Within r2SCAN + Kubo-Greenwood on PBEsol geometries, randomly placed B atoms on N sites in ZrN (space group Fm-3m) (12.0 per 100 lattice sites, or 24% of the N sites, atoms at rest, averaged over directions) is found to have a residual resistivity ρ<sub>0</sub> of 29.8 μΩ·cm and a residual resistivity per unit defect concentration of 2.5 μΩ cm per % of sites.
Randomly placed Zn atoms on Ta sites in cubic Ta (space group Im-3m, No. 229) (12.0 per 100 lattice sites, atoms at rest, averaged over directions) was studied in r2SCAN + Kubo-Greenwood on PBEsol geometries, where its residual resistivity ρ<sub>0</sub> equals 60.2 μΩ·cm and its residual resistivity per unit defect concentration equals 5.0 μΩ cm per % of sites.
Randomly placed Ge atoms on Al sites in cubic Al (space group Fm-3m, No. 225) (25.0 per 100 lattice sites, atoms at rest, averaged over directions) was studied in LDA + Kubo-Greenwood on PBEsol geometries, where its residual resistivity ρ<sub>0</sub> equals 11.4 μΩ·cm and its residual resistivity per unit defect concentration equals 0.46 μΩ cm per % of sites.
Randomly placed Ti atoms on Al sites in cubic RhAl (space group Pm-3m, No. 221) (2.8 per 100 lattice sites, or 6% of the Al sites, atoms at rest, averaged over directions) was studied in PBEsol + Kubo-Greenwood (remark: the extrapolation to zero broadening is over 20% unsure), where its residual resistivity ρ<sub>0</sub> equals 40.2 μΩ·cm and its residual resistivity per unit defect concentration equals 14 μΩ cm per % of sites.
Within LDA + Kubo-Greenwood on PBEsol geometries, randomly placed Cl atoms on Mo sites in cubic Mo (space group Im-3m, No. 229) (6.0 per 100 lattice sites, atoms at rest, averaged over directions) is found to have a residual resistivity ρ<sub>0</sub> of 49.9 μΩ·cm and a residual resistivity per unit defect concentration of 8.3 μΩ cm per % of sites.
Antisite disorder in cubic Al<sub>3</sub>Zr (space group Pm-3m, No. 221) (long-range order parameter 0.00, where 1 is ordered and 0 random, atoms at rest, averaged over directions) was studied in LDA + Kubo-Greenwood on PBEsol geometries (remark: not checked against measurements; the lattice partly rebuilt itself on relaxing; a cell changed shape, which a film might not allow), where its residual resistivity ρ<sub>0</sub> equals 147 μΩ·cm.
Antisite disorder in orthorhombic Co<sub>2</sub>Si (space group Pnma, No. 62) (long-range order parameter 0.91, where 1 is ordered and 0 random, begun with parallel moments, atoms at rest, averaged over directions, two spin channels in parallel) was studied in r2SCAN + Kubo-Greenwood on PBEsol geometries (remark: not checked against measurements; may be somewhat high, as the method gives the perfect crystal a resistivity too; spin mixing could raise it; unreliable and perhaps mostly an artifact, as the method gives even the perfect crystal a sizable resistivity; the host has few or slow carriers, so it may be off severalfold; any ferromagnetism of this host is weak, and may not be real; this functional tends to overestimate metals' moments), where its residual resistivity ρ<sub>0</sub> equals 104 μΩ·cm.
Within PBEsol + Kubo-Greenwood, randomly placed Co atoms on Ni sites in cubic NiSi<sub>2</sub> (space group Fm-3m, No. 225) (12.1 per 100 lattice sites, or 36% of the Ni sites, atoms at rest, averaged over directions) (remark: the extrapolation to zero broadening is over 20% unsure; the cells have too few levels near the Fermi level for a sure extrapolation; unreliable and perhaps mostly an artifact, as the method gives even the perfect crystal a sizable resistivity; functionals differ widely on it) is found to have a residual resistivity ρ<sub>0</sub> of 3.8 μΩ·cm and a residual resistivity per unit defect concentration of 0.31 μΩ cm per % of sites.